* SiO₂(101) (α-cristobalite, 4.9 single silanols/nm²), band of the bend of OH bonded to Ta (mixed with the motion of the slab's own bonds; the 2nd highest in wavenumber of 3 such; 3 modes per cell) at the reacting site before the step Ta-O-H* + HfCl4 → Ta-O-HfCl3* + HCl (earlier: TaCl5 binds at O-H and loses Cl as HCl, then H2O replaces the grafted group's Cl with OH, releasing HCl (four times)), 1.6 nm² cell: r2SCAN+rVV10 (remark: less sure, as it couples to atoms that were held) participation of the named motion in the band 45 %